First-principles data

the second transition state in the aqueous cleavage of the Si-O bond of SiF3-OSi(CH3)3 (a cluster model of a silylated oxide or low-k film) by HF, 3 further explicit waters, etchant at 1 mol/L, associative path; at this point: Si-O forms and 2 H transfers by ωB97M-V/SMD//B3LYP-D4 => Wiberg bond index of the Si–O bond to the leaving group 0.62, central Si atomic charge (IAO) 2.03 e, leaving-oxygen IAO charge -0.96 e, Si-O WBO (bond being formed) 0.07
wurtzite AlN with Mg on 8.33% of the cation sites and Hf on 8.33% of the cation sites, (0001) film at -3% biaxial strain, one quasi-random Al40Mg4Hf4N48 cell by r²SCAN+rVV10 => cell volume normalised by the number of cation sites 20.92 Å^3, lattice parameter ratio c/a 1.660, mean wurtzite u value 0.3763, mean biaxial stress (tension positive) -13.8 GPa
Al(C<sub>2</sub>H<sub>5</sub>)I(ads) → AlI(ads) + C<sub>2</sub>H<sub>5</sub>(ads) on Al<sub>3</sub>Ta(110) with Al termination by harmonic transition-state theory on RPBE//rev-vdW-DF2 (remark: the saddle has no imaginary mode on a rigid slab) => log₁₀ of the forward rate constant k<sub>f</sub> (s⁻¹) at 200 °C 4.1, log₁₀ of the forward rate constant k<sub>f</sub> (s⁻¹) at 300 °C 5.5, log₁₀ of the forward rate constant k<sub>f</sub> (s⁻¹) at 400 °C 6.5
OH-terminated amorphous Al<sub>2</sub>O<sub>3</sub> (7.2 OH nm⁻²), B2H6 adsorbed, 1.11 nm² surface unit cell by optB88-vdW//r²SCAN+rVV10 (remark: not checked against measurements; includes a surface proton's move; one patch of a glass that a learned potential made; the slab has a lower form) => molecular adsorption energy (negative if bound) -0.57 eV
amorphous InGaZnO4 of low density (4.75 g/cm³), In atom (with a share of the trapped electrons; neighbours O at 2.02, 2.03 and 2.12 Å; nearest metal Ga at 2.80 Å; 1.83 Å from the defect) at an O vacancy (charge 0; the missing O was bonded to 2 In and 1 Ga; nearest metals In at 1.7 Å, Ga at 1.7 Å, In at 1.8 Å, Zn at 3.4 Å and In at 3.8 Å) by r²SCAN ΔSCF (remark: not checked against measurements; a learned potential made the glass) => In 3d BE shift vs. mean In BE of the defect-free film -0.01 eV
half-Heusler MgCuBi (F-43m) by r²SCAN + Boltzmann transport with electron-phonon scattering (remark: this method missed its lab check) => electron-phonon resistivity ρ<sub>e</sub>-ph at T = 295 K 17.5 micro-ohm cm, carrier mean free path of the electrons at 295 K, as the ρλ product over the electron-phonon resistivity 20.2 nm
BN (F-43m), Ga at the B position, defect conc. 1E20/cm³, charge 0 by r²SCAN + T-matrix and Boltzmann transport (remark: this method missed its lab check) => lattice contribution to the thermal conductivity at 200 K 513 W/(m·K), lattice contribution to the thermal conductivity at 400 K 309 W/(m·K), lattice contribution to the thermal conductivity at 600 K 262 W/(m·K)
gas-phase reaction B(OiPr)3 + H2O → B(OH)(OiPr)2 + iPrOH by r²SCAN-D4//PBE0-D3(BJ) (remark: not checked against measurements; the barrier from the reactants' complex may be much higher) => single-step enthalpy barrier at 298 K from separated reactants 80.8 kJ/mol
product complex of the gas-phase protolysis Rh(cod)Cp + CH3OH → Rh(CH3O)(cod) + CpH, singlet; cod: 1,5-cyclooctadiene by ωB97X-D3(BJ) => entropy relative to the separated reactants at 298 K and 1 bar -165.3 J/(mol K), Hirshfeld fragment charge (first reactant) 0.28 e
Os + Au system (two neutral atoms in free space), most stable electronic state found, E = 0 for the dissociated atoms by scalar-relativistic Hartree-Fock (remark: not checked against measurements; lacks spin-orbit coupling, which matters here) => pair potential V(r) at r = 1.2 Å 128.8 eV, pair potential V(r) at r = 1.3 Å 83.43 eV, pair potential V(r) at r = 1.4 Å 55.02 eV, pair potential V(r) at r = 1.5 Å 36.62 eV, pair potential V(r) at r = 1.6 Å 24.51 eV, pair potential V(r) at r = 1.8 Å 10.11 eV
F⁻ attack on a Ge(SiH<sub>3</sub>)<sub>3</sub>-SiH<sub>3</sub> cluster representing SiGe with Ge–Si bond rupture in aqueous medium, reactants plus 3 explicit H2O, etchant conc. 1 M, direct non-adduct route by PBE0-D3(BJ)/SMD//B3LYP-D4 (remark: this method missed its lab check) => ΔG<sub>RC</sub> relative to isolated reactants (T = 25 °C) 36.3 kJ/mol, Gibbs energy at 25 °C of transition state 1 (Ge–F formation with Ge–Si scission) with respect to the infinitely separated reactants 184.3 kJ/mol, Gibbs free energy of the intermediate (bond cleaved, new group on the central atom) relative to the separated reactants at 25 °C 182.6 kJ/mol, relative Gibbs energy of TS2 (Ge-O formation and H transfer, 25 °C, separated reactants = 0) 190.3 kJ/mol, ΔG(separated reactants → product complex) at 25 °C 89.9 kJ/mol
bare buckled-dimer Si(100)-p(2×2) vs a-SiO<sub>2</sub> (4.1 OH/nm²), initial uptake of PH3 with no inhibitor, 10 Pa precursor partial pressure by transition-state theory on HSE06-D3(BJ)//r²SCAN+rVV10 (no better than guessing on published processes) (remark: r2SCAN+rVV10 missed its lab check on sticking probabilities; first steps on ideal surfaces, not a film's selectivity; one patch of a glass that a learned potential made; the limits are for a further step that takes 1 s or no time; the slab has a lower form; this approach missed its lab check on selectivity; uptake on bare Si may be too low) => lower-limit uptake-rate ratio of bare silicon to SiO<sub>2</sub> at 400 °C (log10 scale) 16.8, lower-limit uptake-rate ratio of bare silicon to SiO<sub>2</sub> at 500 °C (log10 scale) 13.4, lower-limit uptake-rate ratio of bare silicon to SiO<sub>2</sub> at 600 °C (log10 scale) 10.3, upper limit on the base-10 logarithm of the ratio of precursor uptake rates on bare silicon versus SiO<sub>2</sub> at 400 °C 20.9, upper limit on the base-10 logarithm of the ratio of precursor uptake rates on bare silicon versus SiO<sub>2</sub> at 500 °C 19.8, upper limit on the base-10 logarithm of the ratio of precursor uptake rates on bare silicon versus SiO<sub>2</sub> at 600 °C 17.9
water attack on the SiN_x model cluster Si(OH)<sub>3</sub>-NH<sub>2</sub> in the aqueous phase with rupture of the Si–N bond, 1 further explicit water, in pure water, associative path by ωB97M-V/C-PCM//B3LYP-D4 (remark: this method missed its lab check) => ΔG<sub>RC</sub> relative to isolated reactants (T = 25 °C) 11.5 kJ/mol, relative Gibbs free energy of TS1 (Si-O bond forming and 2 H transfers, 25 °C, separated reactants set to zero) 72.3 kJ/mol, free energy of the adduct intermediate relative to the isolated reactants at 25 °C -4.3 kJ/mol, Gibbs free energy of TS2 (Si–N bond cleavage) relative to the separated reactants at 25 °C 0.4 kJ/mol, ΔG(separated reactants → product complex) at 25 °C -38.6 kJ/mol
Al in place of one Rh atom 0.2 Å below the Al/Rh-terminated RhAl(110) surface by BEEF-vdW on rescaled rev-vdW-DF2 geometries (remark: the same calculation in rev-vdW-DF2 missed its lab check on pure metals; reference state: run without spin, though it may be magnetic) => ΔE<sub>seg</sub> (this site minus the equivalent site at 4.3 Å depth) -1.47 eV
an isolated pair of neutral Li and Hg atoms, lowest electronic state found, head-on collision, by centre-of-mass energy by scalar-relativistic CCSD(T) (remark: not checked against measurements) => distance of closest approach at 1000 eV 0.3619 angstrom
In2O3 (Ia-3) with Sn on 3.12% of the In sites (9.5×10²⁰ cm⁻³), periodic array of neutral dopants, site beside 6 O, at the undoped r2SCAN lattice, site symmetry -3, no spin-orbit coupling by LAK on r²SCAN geometries (remark: the same calculation in HSE06 missed its lab check; another form is close in energy, and other methods may prefer it) => ε<sub>F</sub> − ε<sub>v</sub> 3.036 eV, shift of the absorption edge to higher energy 1.134 eV, electron effective mass from the plasma frequency 0.394 m_e, unscreened plasma frequency 1.83 eV
amorphous Si<sub>2</sub>N<sub>2</sub>O with NH<sub>2</sub>, OH and NH surface densities of 1.7, 3.4 and 3.4 nm⁻², respectively, etch step (*NH)2(*O)Si(OH) + HF(g) → (*NH)(*O)SiF(OH) + *NH2 (HF breaking the Si-N back bond), Si site, starting coordination 2 O (1.62, 1.66 Å) + 2 N (1.70, 1.73 Å), rupture of the 1.73 Å bond, lateral cell area 1.18 nm² by HSE06-D3(BJ)//r²SCAN+rVV10 (remark: its edge-sharing tetrahedra may be unusually reactive; one patch of a glass that a learned potential made; one site of one small amorphous model; the surface is metastable, as it has a lower form) => computed energy gap E<sub>g</sub> of the thin slab with its surface states after reaction, before product desorption 4.87 eV
Cl/Si(100)-(2×1) (1 ML, one Cl per dimer atom), I atom (bonded to Si of the surface) of reacted HfI4 (split into ClHfI3 (with Cl from the slab, with no bond to the surface) and I (on Si)), adsorbate coverage of 0.85 per nm² by HSE06 ΔSCF on r²SCAN+rVV10 geometries (remark: not checked against measurements; other products may be lower) => I 3d5/2 binding energy minus that of I bonded to Hf in gaseous HfI<sub>4</sub> -1.29 eV
COH* → OH* + C* on Mo(111) by rev-vdW-DF2 (remark: this method missed its lab check) => activation energy (E<sub>a</sub>) relative to the adsorbed reactant state 0.34 eV
α-AlF3(01-12) with one added AlF3 unit, ligand transfer F* + GaCl3 → Cl* + GaFCl2, which hands Cl to the added Al atom (originally bonded to 5 F), 1.92 nm² cell by transition-state theory on RPBE//r²SCAN+rVV10 (remark: r2SCAN+rVV10 missed its lab check on barriers; a higher saddle may lie on the way; a lower path may exist; the barrier may be largely the molecule's release from another site; the products lie above the transition state; this method's largest rise lies between other states) => log10(rate/s⁻¹) per free site, from the gas at 1 Torr and 350 °C -4.8, log10 k (k in s⁻¹) at 150 °C, starting from the adsorbed state 1.1, log10 k (k in s⁻¹) at 250 °C, starting from the adsorbed state 3.5, log10 k (k in s⁻¹) at 350 °C, starting from the adsorbed state 5.1
a-La<sub>2</sub>Si<sub>2</sub>O<sub>7</sub>, reaction Si-O + H2O → Si-OH + H-O of one molecule with one Si-O bond, at one 1.64 Å bond picked as typical, with the attacked Si bonded to 4 O, and the leaving O to 1 Si and 2 La at angles of 95° and 118° to the bond, with the molecule beside it, before it reacts by r²SCAN+rVV10 (remark: a learned potential made the glass; other bonds change too) => d(Si–O) between the attacked and leaving atoms 1.64 angstrom, distance between the attacked Si and the O of the molecule 3.11 angstrom, distance of the transferred hydrogen atom from the molecule's oxygen atom 1.01 angstrom, distance between the leaving-group oxygen and the transferring hydrogen 2.87 angstrom
otherwise bare Ge(001)-(2×1), reaction PH2* → PH* + H* (decomposition of an adsorbed fragment; the group's H moves to a surface Ge atom that is two bonds from its site, and its P atom bonds to a surface Ge atom that is two bonds from its site) at the two atoms of one dimer (Ge-PH2 and Ge-H), surface cell area 2.56 nm² by r²SCAN+rVV10 (remark: not checked against measurements; a bare dimer is flat rather than buckled in some state) => reaction energy (ΔE<sub>rxn</sub>) 0.43 eV, reaction energy for forming the product at the most favourable site found 0.00 eV
aqueous oxidation of the Si-C bond of Si(OH)3-CH3 (a cluster model of a low-k organosilicate) by HO2⁻, explicit solvation by 3 extra waters, 1 molar etchant, oxidation in more than one elementary step by B3LYP-D4/C-PCM (remark: this method missed its lab check) => free energy rise between the two structures that determine the ωB97M-V barrier (25 °C) 120.6 kJ/mol
Ru(CH<sub>2</sub>C(CH)CH<sub>2</sub>) adspecies on (10-11)-oriented Ru by rev-vdW-DF2 => minimum Ru(ads)-Ru(surf) bond distance 2.42 angstrom, shortest C–Ru bond length between adsorbate and surface 2.07 angstrom, longest intra-adsorbate C-C bond length 1.49 angstrom, internal Ru-C bond length of the adsorbate 2.13 angstrom